| Compound | Symmetry | Case | Method | Remark | Overall reaction energy per atom removed [eV] |
|---|---|---|---|---|---|
| 6-fold site of α-AlF3(01-12) | - | reaction Al* + 3 F* + 2 HBr(g) → Al vacancy + AlFBr2(g) + 2 HF(g) at a top Al atom (originally bonded to 6 F), surface area of 1.92 nm² per cell | HSE06-D3(BJ)//r2SCAN+rVV10 | r2SCAN+rVV10 missed its lab check on which materials etch | 5.57 |
| fluorinated monoclinic HfO2(-111), with 18.3 F per nm² | - | reaction Hf* + 4 F* + Hdmae(g) → Hf vacancy + HfF3(dmae)(g) + HF(g) (dmae = 2-dimethylaminoethoxide) at a top Hf atom (originally bonded to 6 F; already out on the surface, 6.3 Å from its lattice site), in a rebuilt form of the surface, 1.31 nm² cell | r2SCAN+rVV10 | this method missed its lab check on which materials etch; the surface has many rebuilt forms, and lower ones may exist; the surface is metastable, as it has a lower form | 2.24 |
| SrF2 (bulk) | Fm-3m | etch reaction SrF2(s) + PEt3(g) → SrF2(PEt3)(g) | RPBE//r2SCAN+rVV10 | only r2SCAN+rVV10 has a lab check's verdict | 2.72 |
| LaCl3 (10-10) | - | reaction La* + 3 Cl* + 3 HNMe2(g) → La vacancy + La(NMe2)3(g) + 3 HCl(g) at a top La atom (originally bonded to 8 Cl), surface area of 1.96 nm² per cell | RPBE//r2SCAN+rVV10 | r2SCAN+rVV10 missed its lab check on which materials etch | 6.66 |
| bulk CdF2 | Fm-3m | etch reaction CdF2(s) + C2H6(g) → CdF(C2H5)(g) + HF(g) | rev-vdW-DF2//r2SCAN+rVV10 | only r2SCAN+rVV10 has a lab check's verdict | 2.98 |
| bulk PdCl2 | Pnnm | etch reaction PdCl2(s) + 2 Hacac(g) → Pd(acac)2(g) + 2 HCl(g) | RPBE//r2SCAN+rVV10 | only r2SCAN+rVV10 has a lab check's verdict | 0.63 |
| GaF3 (amorphous) | - | reaction Ga* + 3 F* + 3 Zn(C2H5)2(g) → Ga vacancy + Ga(C2H5)3(g) + 3 ZnF(C2H5)(g) at a top Ga atom (originally bonded to 5 F), surface area of 1.39 nm² per cell | RPBE//r2SCAN+rVV10 | r2SCAN+rVV10 missed its lab check on which materials etch; one site of one small amorphous model | 1.00 |
| (100) surface of HfF4 with one extra HfF4 unit | - | reaction Hf* + 4 F* + 2 HI(g) → HfF2I2(g) + 2 HF(g) at the added Hf atom (originally bonded to 6 F), surface area of 1.52 nm² per cell | rev-vdW-DF2//r2SCAN+rVV10 | r2SCAN+rVV10 missed its lab check on which materials etch | 2.11 |
| chlorinated monoclinic HfO2(-111), with 9.2 Cl per nm² | - | reaction Hf* + 4 Cl* + 2 iPrOH(g) → Hf vacancy + HfCl2(OiPr)2(g) + 2 HCl(g) at a top Hf atom (originally bonded to 4 O and 3 Cl), 1.31 nm² cell | RPBE//r2SCAN+rVV10 | r2SCAN+rVV10 missed its lab check on which materials etch; includes the strain of a crowded layer; may include a rearrangement of the surface | -2.12 |
| La2O3 (bulk) | P-3m1 | etch reaction 1/2 La2O3(s) + 3 Hacnac(g) → La(acnac)3(g) + 1.5 H2O(g) (acnac = 4-iminopent-2-en-2-olate) | RPBE//r2SCAN+rVV10 | only r2SCAN+rVV10 has a lab check's verdict | 0.28 |
| bulk ZrF4 | C2/c | etch reaction ZrF4(s) + 4 CH3COOH(g) → Zr(CH3COO)4(g) + 4 HF(g) | rev-vdW-DF2//r2SCAN+rVV10 | only r2SCAN+rVV10 has a lab check's verdict | 2.55 |
| ScF3(100) at its fivefold site | - | reaction Sc* + 3 F* + 2 SiI4(g) → Sc vacancy + ScFI2(g) + 2 SiFI3(g) at a top Sc atom (originally bonded to 5 F), surface area of 1.62 nm² per cell | ωB97M-V//r2SCAN+rVV10 | r2SCAN+rVV10 missed its lab check on which materials etch; includes a rearrangement of the surface; the vacancy's form may be peculiar to r2SCAN+rVV10 | 4.74 |
| SnF4 (001) | - | reaction Sn* + 4 F* + 2 Si(CH3)3(OCH3)(g) → Sn vacancy + SnF2(OCH3)2(g) + 2 SiF(CH3)3(g) at a top Sn atom (originally bonded to 6 F), surface area of 1.65 nm² per cell | rev-vdW-DF2//r2SCAN+rVV10 | r2SCAN+rVV10 missed its lab check on which materials etch | 2.68 |
| HfOF2 (amorphous) | - | reaction Hf* + 4 F* + 2 C2H6(g) → Hf vacancy + HfF2(C2H5)2(g) + 2 HF(g) at a top Hf atom (originally bonded to 6 F), surface area of 1.39 nm² per cell | rev-vdW-DF2//r2SCAN+rVV10 | r2SCAN+rVV10 missed its lab check on which materials etch; one site of one small amorphous model | 6.97 |